Simulation summary

CCSD(T)//ωB97X-D3(BJ) predicts that gas-phase dissociative attachment (e + Co(SiH3)(CO) → SiH3⁻ + Co(CO)) (remark: not checked against measurements) has a thermochemical threshold energy at 0 K of 1.28 eV.
PBE0-D3(BJ)//ωB97X-D3(BJ) predicts that the ion-pair process e⁻ + SnH3(NiPr2)(g) → SnH3⁻(g) + NiPr2⁺(g, rearranged) + e⁻ (remark: not checked against measurements) has a thermochemical threshold energy at 0 K of 5.69 eV.
ωB97M-V//ωB97X-D3(BJ) gives the dissociative (e,2e) reaction of gas-phase FeF(CO)4 leading to neutral Fe(CO)4 and the F⁺ ion (remark: not checked against measurements; a ground state's spin is unsure) a thermochemical threshold energy at 0 K of 21.40 eV.
B2GP-PLYP-D3(BJ)//ωB97X-D3(BJ) gives the gas-phase dissociative electron attachment e⁻ + AlCl3(NH3) → AlCl3⁻ + NH3 (remark: not checked against measurements) a thermochemical threshold energy at 0 K of 0.26 eV.
PBE0-D3(BJ)//ωB97X-D3(BJ) gives the gas-phase ion-pair formation e⁻ + Rh(MeCp)(cod) → Rh(MeCp)⁻ + cod⁺ + e⁻ (cod: 1,5-cyclooctadiene) (remark: not checked against measurements; the double hybrid and the other functionals disagree) a thermochemical threshold energy at 0 K of 11.40 eV.
r2SCAN-D4//ωB97X-D3(BJ) gives the gas-phase dissociative electron attachment e⁻ + PhCHO → C7H5O (SMILES O=[C]c1ccccc1) + H⁻ (parent molecule: benzaldehyde) (remark: not checked against measurements) a thermochemical threshold energy at 0 K of 3.01 eV.
PBE0-D3(BJ)//ωB97X-D3(BJ) gives the gas-phase dissociative electron attachment e⁻ + Si(NMe2)(OH) → Si(NMe2)⁻ + OH (remark: not checked against measurements; a ground state's spin is unsure) a thermochemical threshold energy at 0 K of 4.71 eV.
PBE0-D3(BJ)//ωB97X-D3(BJ) predicts that the gas-phase dissociative electron attachment e⁻ + Cu(acac)(PF3) → Cu(acac)⁻ + PF3 (acac: acetylacetonato) (remark: not checked against measurements) has a thermochemical threshold energy at 0 K of 1.07 eV.
CCSD(T)//ωB97X-D3(BJ) predicts that the gas-phase dissociative electron attachment e⁻ + AlMe2(SiMe3) → AlMe(SiMe3) + CH3⁻ (remark: not checked against measurements) has a thermochemical threshold energy at 0 K of 3.37 eV.
ωB97M-V//ωB97X-D3(BJ) gives the gas-phase dissociative electron attachment e⁻ + MgCpBr → MgCp⁻ + Br (remark: not checked against measurements) a thermochemical threshold energy at 0 K of 3.26 eV.
B2GP-PLYP-D3(BJ)//ωB97X-D3(BJ) predicts that the gas-phase dissociative electron attachment e⁻ + SnMe3(vinyl) → SnMe2(vinyl)⁻ + CH3 (remark: not checked against measurements) has a thermochemical threshold energy at 0 K of 1.20 eV.
PBE0-D3(BJ)//ωB97X-D3(BJ) predicts that the gas-phase dissociative ionization e⁻ + HOF → OH⁺ + F + 2 e⁻ (remark: not checked against measurements) has a thermochemical threshold energy at 0 K of 14.90 eV.